Relaxed structures from a DFT study of GaMe3 adsorbed on bare RuO2(110)

They can include metastable forms and reference structures, such as a clean host or a free molecule. Learned potentials proposed many of the starting structures, and made any amorphous part.

A slab (C3GaH9O72Ru36, net moment 9.3 μB), relaxed in r2SCAN+rVV10 with the first 36 atoms held:
121
Lattice="11.253 0 0 -4.1649 10.4539 0 0 0 30" pbc="T T F"
O 0 0 5
O 8.683 1.742 5
O 6.114 3.484 5
O 3.544 5.227 5
O 0.975 6.969 5
O -1.594 8.711 5
O 2.367 0.725 6.229
Ru 4.341 0.871 6.229
Ru 9.967 0.871 6.229
O 6.316 1.017 6.229
O -0.202 2.467 6.229
Ru 1.772 2.613 6.229
Ru 7.398 2.613 6.229
O 3.747 2.759 6.229
O 8.481 4.21 6.229
Ru -0.797 4.356 6.229
Ru 4.829 4.356 6.229
O 1.177 4.501 6.229
O 5.911 5.952 6.229
Ru 2.26 6.098 6.229
Ru 7.886 6.098 6.229
O -1.392 6.244 6.229
O 3.342 7.694 6.229
Ru -0.31 7.84 6.229
Ru 5.316 7.84 6.229
O 7.29 7.986 6.229
O 0.773 9.436 6.229
Ru -2.879 9.582 6.229
Ru 2.747 9.582 6.229
O 4.721 9.728 6.229
O 0 0 7.457
O 8.683 1.742 7.457
O 6.114 3.484 7.457
O 3.544 5.227 7.457
O 0.975 6.969 7.457
O -1.594 8.711 7.457
O 4.344 0.874 8.1
O 1.773 2.615 8.1
O -0.799 4.353 8.101
O 7.883 6.094 8.097
O 5.315 7.838 8.101
O 2.748 9.584 8.1
Ru 5.629 0.001 9.325
Ru 3.057 1.745 9.325
Ru 0.485 3.486 9.319
Ru 9.147 5.239 9.334
Ru 6.621 6.952 9.334
Ru 4.034 8.71 9.32
O 1.978 0.147 9.374
O 6.711 1.594 9.387
Ru 8.686 1.741 9.418
O -0.592 1.885 9.381
O 4.137 3.34 9.387
Ru 6.113 3.483 9.43
O 8.086 3.63 9.384
O 1.567 5.083 9.381
Ru 3.543 5.229 9.418
O 5.519 5.37 9.384
O -1.006 6.824 9.371
Ru 0.969 6.972 9.413
O 2.945 7.117 9.382
O 7.687 8.56 9.37
Ru -1.594 8.712 9.415
O 0.379 8.861 9.374
O 5.117 10.306 9.381
Ru -4.16 10.449 9.412
O 4.343 0.872 10.563
O 1.772 2.616 10.565
O -0.809 4.36 10.552
O 7.885 6.097 10.578
O 5.325 7.831 10.552
O 2.75 9.583 10.565
O 0.952 6.981 11.339
O -1.595 8.711 11.343
O -4.145 10.436 11.339
O 8.701 1.734 11.353
O 6.112 3.482 11.353
O 3.53 5.24 11.352
Ru 4.344 0.874 12.413
Ru 1.772 2.62 12.417
Ru -0.806 4.358 12.398
Ru 5.322 7.833 12.399
Ru 2.753 9.585 12.417
O 2.389 0.751 12.621
O 6.309 1.01 12.604
O -0.185 2.488 12.609
Ru 7.419 2.6 12.616
O 3.743 2.75 12.603
O 8.487 4.205 12.623
Ru 4.809 4.369 12.616
O 1.148 4.491 12.606
O 5.906 5.956 12.624
Ru 7.883 6.093 12.629
O 3.355 7.717 12.61
O 0.789 9.466 12.621
O 4.722 9.697 12.606
Ru 9.995 0.853 12.669
Ru 2.233 6.116 12.669
O -1.401 6.222 12.65
Ru -0.314 7.844 12.674
O 7.274 7.97 12.651
Ru -2.874 9.58 12.674
O 0.031 0.004 13.804
O 8.718 1.693 13.751
O 3.485 5.239 13.751
O 0.967 6.999 13.804
O -1.581 8.731 13.803
O 6.11 3.479 13.899
C 7.906 6.121 14.714
H -2.753 6.978 15.039
H 8.378 5.207 15.089
H 6.885 6.241 15.092
Ga 6.325 3.8 15.71
H 4.532 5.612 15.836
H 8.652 2.762 15.85
C 7.786 2.806 16.508
C 4.88 4.823 16.501
H 7.465 1.778 16.69
H 4.03 4.163 16.69
H 8.062 3.253 17.464
H 5.202 5.248 17.452

A slab (C3GaH9O72Ru36, net moment 10.2 μB), relaxed in r2SCAN+rVV10 with the first 36 atoms held:
121
Lattice="11.253 0 0 -4.1649 10.4539 0 0 0 30" pbc="T T F"
O 0 0 5
O 8.683 1.742 5
O 6.114 3.484 5
O 3.544 5.227 5
O 0.975 6.969 5
O -1.594 8.711 5
O 2.367 0.725 6.229
Ru 4.341 0.871 6.229
Ru 9.967 0.871 6.229
O 6.316 1.017 6.229
O -0.202 2.467 6.229
Ru 1.772 2.613 6.229
Ru 7.398 2.613 6.229
O 3.747 2.759 6.229
O 8.481 4.21 6.229
Ru -0.797 4.356 6.229
Ru 4.829 4.356 6.229
O 1.177 4.501 6.229
O 5.911 5.952 6.229
Ru 2.26 6.098 6.229
Ru 7.886 6.098 6.229
O -1.392 6.244 6.229
O 3.342 7.694 6.229
Ru -0.31 7.84 6.229
Ru 5.316 7.84 6.229
O 7.29 7.986 6.229
O 0.773 9.436 6.229
Ru -2.879 9.582 6.229
Ru 2.747 9.582 6.229
O 4.721 9.728 6.229
O 0 0 7.457
O 8.683 1.742 7.457
O 6.114 3.484 7.457
O 3.544 5.227 7.457
O 0.975 6.969 7.457
O -1.594 8.711 7.457
O 4.337 0.864 8.098
O 1.76 2.611 8.104
O -0.809 4.356 8.115
O 7.891 6.088 8.114
O 5.319 7.828 8.103
O 2.742 9.576 8.098
Ru 3.051 1.739 9.316
Ru 0.47 3.492 9.342
Ru 6.616 6.955 9.342
Ru 4.031 8.705 9.315
Ru 1.457 10.447 9.324
O 1.97 0.143 9.377
O 6.704 1.588 9.37
Ru 8.678 1.735 9.413
O -0.601 1.886 9.387
O 4.135 3.333 9.366
Ru 6.109 3.477 9.413
O 8.085 3.625 9.396
O 1.565 5.077 9.371
Ru 3.541 5.221 9.409
Ru 9.166 5.223 9.368
O 5.519 5.366 9.387
O -1.004 6.817 9.382
Ru 0.972 6.961 9.41
O 2.948 7.109 9.377
O 7.682 8.559 9.371
Ru -1.601 8.706 9.41
O 0.375 8.85 9.387
O 5.11 10.302 9.366
Ru 7.084 10.449 9.409
O 4.339 0.869 10.559
O 1.77 2.614 10.551
O -0.795 4.363 10.621
O 7.89 6.104 10.621
O 5.319 7.838 10.55
O 2.747 9.579 10.558
O 8.666 1.709 11.336
O 6.09 3.455 11.336
O 3.521 5.199 11.331
O 0.968 6.942 11.333
O -1.616 8.695 11.333
O 7.072 10.421 11.332
Ru 4.329 0.864 12.411
Ru 1.764 2.583 12.397
Ru 5.292 7.821 12.396
Ru 2.746 9.567 12.41
O -0.192 2.437 12.538
Ru -0.814 4.301 12.534
O 5.878 5.949 12.538
Ru 7.84 6.062 12.544
O 2.365 0.718 12.603
Ru 9.959 0.841 12.647
O 6.292 0.978 12.614
Ru 7.386 2.594 12.641
O 3.716 2.722 12.625
O 8.468 4.192 12.577
Ru 4.804 4.335 12.644
O 1.166 4.438 12.63
O 3.337 7.689 12.603
Ru -0.282 7.881 12.595
O 7.236 7.953 12.63
O 0.787 9.457 12.55
O 4.699 9.686 12.627
Ru 2.25 6.062 12.662
Ru -2.909 9.56 12.662
O -1.401 6.232 12.757
O -1.599 8.728 13.748
O 8.68 1.716 13.76
O 6.088 3.465 13.758
O 3.537 5.212 13.785
O 0.992 6.968 13.75
O 7.078 10.444 13.786
H -0.912 3.135 14.523
H 6.758 5.455 14.558
Ga -1.545 6.041 14.749
C -0.758 4.136 14.931
C 7.616 6.037 14.897
H 0.279 4.254 15.243
H 7.309 7.041 15.187
H -1.386 4.059 15.831
H 7.857 5.479 15.817
H 0.107 7.541 15.97
C -0.888 7.165 16.197
H -1.567 8.001 16.353
H -0.842 6.559 17.105

A slab (C3GaH9O72Ru36, net moment 9.1 μB), relaxed in r2SCAN+rVV10 with the first 36 atoms held:
121
Lattice="11.253 0 0 -4.1649 10.4539 0 0 0 30" pbc="T T F"
O 0 0 5
O 8.683 1.742 5
O 6.114 3.484 5
O 3.544 5.227 5
O 0.975 6.969 5
O -1.594 8.711 5
O 2.367 0.725 6.229
Ru 4.341 0.871 6.229
Ru 9.967 0.871 6.229
O 6.316 1.017 6.229
O -0.202 2.467 6.229
Ru 1.772 2.613 6.229
Ru 7.398 2.613 6.229
O 3.747 2.759 6.229
O 8.481 4.21 6.229
Ru -0.797 4.356 6.229
Ru 4.829 4.356 6.229
O 1.177 4.501 6.229
O 5.911 5.952 6.229
Ru 2.26 6.098 6.229
Ru 7.886 6.098 6.229
O -1.392 6.244 6.229
O 3.342 7.694 6.229
Ru -0.31 7.84 6.229
Ru 5.316 7.84 6.229
O 7.29 7.986 6.229
O 0.773 9.436 6.229
Ru -2.879 9.582 6.229
Ru 2.747 9.582 6.229
O 4.721 9.728 6.229
O 0 0 7.457
O 8.683 1.742 7.457
O 6.114 3.484 7.457
O 3.544 5.227 7.457
O 0.975 6.969 7.457
O -1.594 8.711 7.457
O 4.332 0.869 8.11
O 1.778 2.61 8.109
O -0.792 4.348 8.104
O 7.881 6.094 8.099
O 5.307 7.83 8.101
O 2.735 9.573 8.102
Ru 0.502 3.474 9.343
Ru 9.169 5.225 9.316
Ru 6.595 6.96 9.328
Ru 4.023 8.706 9.325
Ru 1.455 10.449 9.331
O 1.966 0.145 9.39
O 6.709 1.586 9.366
Ru 3.046 1.745 9.352
Ru 8.683 1.734 9.403
O -0.593 1.884 9.379
O 4.138 3.333 9.387
Ru 6.114 3.472 9.406
O 8.091 3.624 9.373
O 1.569 5.076 9.384
Ru 3.539 5.221 9.418
O 5.516 5.362 9.395
O -1.004 6.821 9.383
Ru 0.971 6.963 9.427
O 2.945 7.11 9.391
O 7.674 8.559 9.369
Ru -1.605 8.708 9.412
O 0.37 8.854 9.399
O 5.107 10.3 9.36
Ru 7.08 10.448 9.408
O -0.795 4.358 10.54
O 4.344 0.884 10.579
O 1.786 2.619 10.624
O 7.884 6.096 10.565
O 5.311 7.838 10.562
O 2.743 9.576 10.571
O 8.668 1.701 11.326
O 6.131 3.435 11.335
O -1.649 8.707 11.349
O 7.053 10.436 11.332
O 3.53 5.191 11.354
O 0.969 6.955 11.359
Ru 4.327 0.828 12.432
Ru -0.828 4.347 12.385
Ru 7.878 6.091 12.421
Ru 5.296 7.833 12.415
Ru 2.733 9.55 12.425
O -0.241 2.482 12.525
Ru 1.722 2.589 12.53
O 5.914 5.967 12.544
O 2.368 0.72 12.605
Ru 9.945 0.855 12.649
O 8.487 4.211 12.594
Ru 4.9 4.367 12.573
O 1.122 4.497 12.592
Ru 2.251 6.055 12.599
O -1.408 6.227 12.608
O 3.336 7.657 12.62
Ru -0.368 7.853 12.593
O 7.246 7.957 12.634
O 0.752 9.425 12.561
O 4.687 9.687 12.641
O 6.296 0.956 12.657
Ru 7.417 2.573 12.67
Ru -2.921 9.585 12.674
O 3.76 2.723 12.828
O 6.205 3.495 13.749
O 11.223 0.018 13.805
O 8.699 1.727 13.808
O -1.662 8.73 13.768
O 3.516 5.111 13.891
O 0.964 7.005 13.878
H 0.859 1.91 14.425
Ga 3.31 3.443 14.722
C 1.459 2.657 14.966
H -0.087 5.662 15.059
C 0.592 6.522 15.148
H 0.781 3.459 15.26
H 1.488 6.215 15.695
H 0.073 7.312 15.697
H 1.737 2.075 15.851
H 4.99 2.061 16.007
C 4.541 3.043 16.168
H 5.344 3.775 16.199
H 4.008 3.029 17.12

A slab (C3GaH9O72Ru36, net moment 5.6 μB), relaxed in rev-vdW-DF2 with the first 36 atoms held:
121
Lattice="11.316 0 0 -4.1882 10.5124 0 0 0 30.168" pbc="T T F"
O 0 0 5.028
O 8.732 1.752 5.028
O 6.148 3.503 5.028
O 3.564 5.256 5.028
O 0.981 7.008 5.028
O -1.603 8.76 5.028
O 2.38 0.729 6.264
Ru 4.365 0.876 6.264
Ru 10.023 0.876 6.264
O 6.351 1.023 6.264
O -0.203 2.481 6.264
Ru 1.782 2.628 6.264
Ru 7.439 2.628 6.264
O 3.768 2.775 6.264
O 8.528 4.234 6.264
Ru -0.802 4.38 6.264
Ru 4.856 4.38 6.264
O 1.184 4.526 6.264
O 5.944 5.985 6.264
Ru 2.273 6.132 6.264
Ru 7.93 6.132 6.264
O -1.4 6.279 6.264
O 3.361 7.737 6.264
Ru -0.312 7.884 6.264
Ru 5.346 7.884 6.264
O 7.331 8.031 6.264
O 0.777 9.489 6.264
Ru -2.895 9.636 6.264
Ru 2.762 9.636 6.264
O 4.747 9.783 6.264
O 0 0 7.499
O 8.732 1.752 7.499
O 6.148 3.503 7.499
O 3.564 5.256 7.499
O 0.981 7.008 7.499
O -1.603 8.76 7.499
O 4.361 0.868 8.155
O 1.77 2.627 8.16
O -0.814 4.38 8.172
O 7.934 6.121 8.172
O 5.349 7.872 8.161
O 2.757 9.628 8.155
O 1.976 0.135 9.427
O 6.747 1.605 9.42
Ru 3.068 1.749 9.364
O -0.611 1.887 9.438
O 4.163 3.358 9.417
Ru 0.471 3.51 9.388
O 8.125 3.638 9.444
O 1.577 5.112 9.42
Ru 9.218 5.253 9.41
O 5.544 5.386 9.438
O -1.005 6.863 9.426
Ru 0.977 7 9.45
Ru 6.651 6.992 9.389
O 2.959 7.141 9.428
O 7.73 8.613 9.42
Ru 4.054 8.753 9.364
O 0.371 8.89 9.436
O 5.143 10.366 9.417
Ru 1.465 10.504 9.371
Ru 7.123 10.506 9.45
Ru 8.726 1.745 9.454
Ru 6.144 3.495 9.453
Ru 3.56 5.249 9.45
Ru -1.61 8.754 9.45
O 4.362 0.87 10.593
O 1.777 2.629 10.587
O 5.349 7.879 10.588
O 2.759 9.63 10.593
O -0.8 4.385 10.65
O 7.933 6.136 10.651
O 8.713 1.724 11.386
O 6.13 3.475 11.385
O 3.536 5.226 11.38
O 0.969 6.981 11.381
O -1.624 8.74 11.381
O 7.11 10.475 11.379
Ru 4.351 0.865 12.471
Ru 1.766 2.592 12.459
Ru 5.318 7.856 12.459
Ru 2.758 9.617 12.471
O 2.38 0.721 12.611
O 6.321 0.977 12.625
O -0.197 2.45 12.563
O 3.73 2.73 12.634
O 8.519 4.22 12.615
Ru -0.822 4.318 12.589
O 5.913 5.98 12.565
Ru 7.879 6.09 12.6
O 3.353 7.733 12.612
Ru -0.284 7.924 12.648
O 0.794 9.514 12.572
O 4.721 9.732 12.636
Ru 10.013 0.843 12.68
Ru 7.426 2.607 12.684
Ru 4.83 4.356 12.679
O 1.156 4.457 12.656
Ru 2.255 6.092 12.694
O 7.276 7.979 12.66
Ru -2.929 9.607 12.694
O -1.414 6.26 12.773
O 8.717 1.718 13.782
O 6.12 3.472 13.781
O 3.544 5.23 13.801
O 0.984 7.007 13.778
O -1.604 8.766 13.77
O 7.114 10.488 13.805
H -0.945 3.09 14.601
H 6.747 5.472 14.625
Ga -1.571 6.035 14.789
C -0.77 4.106 14.984
C 7.628 6.038 14.958
H 0.277 4.226 15.29
H 7.344 7.051 15.271
H -1.398 4.069 15.897
H 7.885 5.457 15.868
H 0.175 7.332 16.131
C -0.9 7.16 16.251
H -1.432 8.118 16.256
H -1.085 6.629 17.197

A slab (C3GaH9O72Ru36, net moment 7 μB), relaxed in vdW-DF2 with the first 36 atoms held:
121
Lattice="11.6063 0 0 -4.2956 10.7821 0 0 0 30.942" pbc="T T F"
O 0 0 5.157
O 8.956 1.797 5.157
O 6.306 3.593 5.157
O 3.655 5.391 5.157
O 1.006 7.188 5.157
O -1.644 8.985 5.157
O 2.441 0.748 6.425
Ru 4.477 0.898 6.425
Ru 10.28 0.898 6.425
O 6.514 1.049 6.425
O -0.208 2.545 6.425
Ru 1.828 2.695 6.425
Ru 7.63 2.695 6.425
O 3.865 2.846 6.425
O 8.747 4.342 6.425
Ru -0.822 4.493 6.425
Ru 4.981 4.493 6.425
O 1.214 4.642 6.425
O 6.097 6.139 6.425
Ru 2.331 6.29 6.425
Ru 8.134 6.29 6.425
O -1.436 6.44 6.425
O 3.447 7.936 6.425
Ru -0.32 8.086 6.425
Ru 5.483 8.086 6.425
O 7.519 8.237 6.425
O 0.797 9.732 6.425
Ru -2.969 9.883 6.425
Ru 2.833 9.883 6.425
O 4.869 10.034 6.425
O 0 0 7.691
O 8.956 1.797 7.691
O 6.306 3.593 7.691
O 3.655 5.391 7.691
O 1.006 7.188 7.691
O -1.644 8.985 7.691
O 4.477 0.897 8.368
O 1.829 2.695 8.368
O -0.82 4.492 8.368
O 8.133 6.291 8.363
O 5.481 8.086 8.37
O 2.833 9.881 8.368
Ru 3.152 1.797 9.62
Ru 0.5 3.597 9.612
Ru 9.434 5.408 9.627
Ru 6.832 7.172 9.629
Ru 4.161 8.98 9.615
Ru 1.508 10.779 9.621
Ru 11.604 0 9.699
O 2.031 0.146 9.675
O 6.924 1.648 9.673
Ru 8.956 1.797 9.7
O -0.618 1.944 9.671
O 4.273 3.447 9.675
Ru 6.307 3.591 9.701
O 8.337 3.742 9.668
O 1.622 5.245 9.676
Ru 3.658 5.39 9.701
O 5.695 5.533 9.67
O -1.032 7.044 9.673
Ru 1.004 7.187 9.705
O 3.039 7.333 9.677
O 7.93 8.837 9.67
Ru -1.646 8.986 9.699
O 0.389 9.129 9.678
O 5.276 10.635 9.671
O 4.477 0.895 10.886
O 1.827 2.698 10.885
O -0.836 4.504 10.87
O 8.134 6.29 10.88
O 5.495 8.075 10.88
O 2.834 9.881 10.887
O 8.956 1.799 11.682
O 6.311 3.591 11.678
O 3.678 5.383 11.687
O 1 7.185 11.69
O -1.663 8.989 11.686
O 7.302 10.777 11.678
Ru 4.476 0.894 12.806
Ru 1.825 2.699 12.806
Ru -0.83 4.495 12.781
Ru 5.487 8.077 12.794
Ru 2.835 9.874 12.807
O 1.194 4.636 12.937
O 2.458 0.777 12.971
Ru 10.277 0.898 13.041
O 6.492 1.015 12.98
O -0.196 2.577 12.968
Ru 7.636 2.69 13.036
O 3.846 2.814 12.976
O 8.766 4.366 13.012
Ru 4.989 4.487 13.038
O 6.119 6.162 13.02
Ru 2.343 6.275 12.994
O -1.44 6.425 13.01
O 3.455 7.941 12.954
Ru -0.332 8.1 12.991
O 7.497 8.209 13.025
O 0.809 9.744 12.952
Ru -2.988 9.891 13.035
O 4.855 9.998 12.977
Ru 8.138 6.287 13.064
O 3.647 5.359 14.138
O -1.652 9.013 14.125
O 0.004 0.027 14.17
O 8.95 1.778 14.166
O 6.305 3.579 14.159
O 1.02 7.194 14.321
C 8.183 6.287 15.2
H 8.882 5.516 15.532
H 8.508 7.277 15.524
H 7.185 6.06 15.573
H 0.089 4.14 15.86
H 1.836 4.474 15.938
Ga 0.529 6.671 16.086
C 0.864 4.722 16.368
H -0.922 8.724 16.495
C -0.156 8.237 17.099
H 0.665 8.939 17.259
H 0.843 4.474 17.428
H -0.567 7.935 18.061

A slab (C3GaH9O72Ru36, net moment 4.9 μB), relaxed in rev-vdW-DF2 with the first 36 atoms held:
121
Lattice="11.316 0 0 -4.1882 10.5124 0 0 0 30.168" pbc="T T F"
O 0 0 5.028
O 8.732 1.752 5.028
O 6.148 3.503 5.028
O 3.564 5.256 5.028
O 0.981 7.008 5.028
O -1.603 8.76 5.028
O 2.38 0.729 6.264
Ru 4.365 0.876 6.264
Ru 10.023 0.876 6.264
O 6.351 1.023 6.264
O -0.203 2.481 6.264
Ru 1.782 2.628 6.264
Ru 7.439 2.628 6.264
O 3.768 2.775 6.264
O 8.528 4.234 6.264
Ru -0.802 4.38 6.264
Ru 4.856 4.38 6.264
O 1.184 4.526 6.264
O 5.944 5.985 6.264
Ru 2.273 6.132 6.264
Ru 7.93 6.132 6.264
O -1.4 6.279 6.264
O 3.361 7.737 6.264
Ru -0.312 7.884 6.264
Ru 5.346 7.884 6.264
O 7.331 8.031 6.264
O 0.777 9.489 6.264
Ru -2.895 9.636 6.264
Ru 2.762 9.636 6.264
O 4.747 9.783 6.264
O 0 0 7.499
O 8.732 1.752 7.499
O 6.148 3.503 7.499
O 3.564 5.256 7.499
O 0.981 7.008 7.499
O -1.603 8.76 7.499
O 4.355 0.872 8.167
O 1.786 2.622 8.166
O -0.798 4.372 8.161
O 7.924 6.128 8.156
O 5.338 7.875 8.158
O 2.752 9.629 8.159
O 1.973 0.136 9.443
O 6.747 1.604 9.416
Ru 8.729 1.745 9.444
Ru 3.063 1.753 9.399
O -0.603 1.884 9.436
O 4.163 3.359 9.431
Ru 0.503 3.491 9.389
Ru 6.146 3.493 9.447
O 8.128 3.638 9.422
O 1.58 5.109 9.43
Ru 9.219 5.253 9.366
O 5.538 5.386 9.442
O -1.004 6.862 9.429
Ru 6.631 6.999 9.376
O 2.956 7.142 9.439
O 7.724 8.613 9.422
Ru 4.046 8.755 9.374
O 0.37 8.893 9.446
O 5.141 10.364 9.416
Ru 1.463 10.507 9.381
Ru 3.556 5.249 9.455
Ru 0.976 7 9.462
Ru -1.611 8.755 9.453
Ru 7.121 10.505 9.452
O 4.369 0.883 10.614
O -0.8 4.381 10.578
O 7.925 6.128 10.602
O 5.338 7.877 10.598
O 2.756 9.626 10.608
O 1.793 2.633 10.658
O 8.702 1.718 11.371
O 6.16 3.463 11.381
O 3.547 5.217 11.403
O 0.963 6.982 11.405
O -1.649 8.752 11.397
O 7.103 10.486 11.383
Ru -0.836 4.357 12.446
Ru 4.347 0.821 12.492
Ru 7.916 6.118 12.491
Ru 5.321 7.872 12.475
Ru 2.745 9.589 12.491
O 2.386 0.719 12.634
O -0.252 2.483 12.551
Ru 1.716 2.597 12.592
O 8.524 4.237 12.611
Ru 4.911 4.395 12.623
O 1.126 4.509 12.63
O 5.944 6.007 12.571
Ru 2.257 6.082 12.649
O -1.423 6.242 12.635
O 3.349 7.691 12.628
Ru -0.364 7.884 12.643
O 7.291 7.987 12.645
O 0.763 9.468 12.574
O 6.313 0.95 12.667
Ru 9.988 0.856 12.676
Ru 7.443 2.58 12.69
Ru -2.93 9.626 12.694
O 4.709 9.737 12.653
O 3.764 2.73 12.833
O 6.199 3.528 13.743
O 11.296 0.009 13.796
O 8.715 1.726 13.822
O -1.641 8.75 13.782
O 3.523 5.131 13.944
O 0.97 7.035 13.937
H 0.822 1.88 14.481
Ga 3.29 3.436 14.77
C 1.424 2.632 15.027
H -0.043 5.68 15.157
C 0.615 6.569 15.224
H 0.746 3.439 15.335
H 1.529 6.299 15.778
H 0.071 7.362 15.761
H 1.726 2.044 15.911
H 4.955 1.999 16.052
C 4.549 3.01 16.207
H 5.383 3.719 16.206
H 4.026 3.034 17.173

A slab (C3GaH9O72Ru36, net moment 6.8 μB), relaxed in vdW-DF2 with the first 36 atoms held:
121
Lattice="11.6063 0 0 -4.2956 10.7821 0 0 0 30.942" pbc="T T F"
O 0 0 5.157
O 8.956 1.797 5.157
O 6.306 3.593 5.157
O 3.655 5.391 5.157
O 1.006 7.188 5.157
O -1.644 8.985 5.157
O 2.441 0.748 6.425
Ru 4.477 0.898 6.425
Ru 10.28 0.898 6.425
O 6.514 1.049 6.425
O -0.208 2.545 6.425
Ru 1.828 2.695 6.425
Ru 7.63 2.695 6.425
O 3.865 2.846 6.425
O 8.747 4.342 6.425
Ru -0.822 4.493 6.425
Ru 4.981 4.493 6.425
O 1.214 4.642 6.425
O 6.097 6.139 6.425
Ru 2.331 6.29 6.425
Ru 8.134 6.29 6.425
O -1.436 6.44 6.425
O 3.447 7.936 6.425
Ru -0.32 8.086 6.425
Ru 5.483 8.086 6.425
O 7.519 8.237 6.425
O 0.797 9.732 6.425
Ru -2.969 9.883 6.425
Ru 2.833 9.883 6.425
O 4.869 10.034 6.425
O 0 0 7.691
O 8.956 1.797 7.691
O 6.306 3.593 7.691
O 3.655 5.391 7.691
O 1.006 7.188 7.691
O -1.644 8.985 7.691
O 4.477 0.898 8.368
O 1.83 2.698 8.369
O -0.82 4.495 8.368
O 8.134 6.29 8.368
O 5.482 8.083 8.368
O 2.831 9.88 8.368
Ru 3.154 1.8 9.622
Ru 0.504 3.594 9.621
Ru -2.145 5.393 9.62
Ru 6.808 7.185 9.622
Ru 4.158 8.983 9.621
Ru 1.506 10.779 9.62
Ru 11.605 0.001 9.699
O 2.031 0.149 9.673
O 6.926 1.646 9.669
Ru 8.958 1.795 9.699
O -0.616 1.944 9.671
O 4.275 3.449 9.68
Ru 6.312 3.59 9.696
O 8.345 3.739 9.67
O 1.622 5.245 9.68
Ru 3.654 5.391 9.703
O 5.69 5.534 9.681
O -1.026 7.043 9.683
Ru 1.006 7.186 9.711
O 3.038 7.334 9.68
O 7.925 8.84 9.672
Ru -1.648 8.987 9.697
O 0.387 9.129 9.683
O 5.277 10.634 9.669
O 4.479 0.899 10.881
O 1.828 2.702 10.891
O -0.818 4.497 10.884
O 8.137 6.291 10.886
O 5.48 8.083 10.887
O 2.832 9.879 10.887
O 11.596 0.004 11.68
O 8.963 1.789 11.681
O 6.339 3.569 11.679
O 3.655 5.389 11.697
O 1.006 7.188 11.71
O -1.675 8.999 11.686
Ru 4.479 0.895 12.801
Ru 1.831 2.699 12.814
Ru -0.823 4.493 12.804
Ru 8.135 6.289 12.809
Ru 5.479 8.079 12.808
Ru 2.829 9.873 12.808
O 3.864 2.837 12.944
O 6.108 6.143 12.939
O 0.797 9.741 12.946
O 2.46 0.78 12.982
Ru 10.28 0.897 13.04
O 6.496 1.01 12.989
O -0.191 2.575 12.985
Ru 7.646 2.678 13.048
O 8.769 4.368 12.988
Ru 5.025 4.47 12.959
O 1.207 4.646 12.976
Ru 2.343 6.284 12.977
O -1.437 6.43 12.967
O 3.45 7.934 12.961
Ru -0.366 8.12 12.978
O 7.492 8.207 12.993
Ru -2.993 9.897 13.048
O 4.846 9.999 12.991
O -1.676 9.012 14.149
O 11.599 0.008 14.185
O 8.96 1.789 14.183
O 6.323 3.567 14.166
O 3.702 5.386 14.279
O 1.007 7.242 14.308
H 1.772 3.159 15.509
H 0.212 5.765 15.567
C 0.664 6.765 15.615
H 3.133 2.088 15.932
Ga 3.91 4.543 15.966
H -0.048 7.456 16.073
C 2.626 3.023 16.182
H 1.569 6.717 16.232
H 6.3 5.05 16.61
H 5.305 6.503 16.857
C 5.356 5.424 17.009
H 2.252 2.949 17.203
H 5.29 5.194 18.072
